Simulation summary

ZnEt2 adsorbed on amorphous Si3N4 with 4.3 NH2 and 4.3 NH per nm², coverage 0.43 per nm², intact / RPBE-D3//r2SCAN+rVV10 (remark: not checked against measurements; one small patch, and a learned potential made the glass; the surface is metastable, as it has a lower form) / adsorption energy (negative if bound): -1.00 eV
O on the bare amorphous HfO2 surface, at an adsorbate coverage of 0.84 per square nanometre / HSE06-D3//r2SCAN+rVV10 (remark: not checked against measurements; one small patch, and a learned potential made the glass) / adsorption energy (negative if bound): -2.61 eV / adsorption energy (against half a free O2 molecule): 0.10 eV
TiCl4 adsorbed on InP(100)-(2×2), ending in P dimers with one H each, coverage 0.72 per nm², intact / HSE06-D3//r2SCAN+rVV10 (remark: not checked against measurements) / adsorption energy (negative if bound): -1.37 eV
HfF4 adsorbed on Ru(0001), with a full layer of H in fcc hollows, coverage 0.99 per nm², intact / vdW-DF2 (remark: not checked against measurements) / adsorption energy (negative if bound): -0.31 eV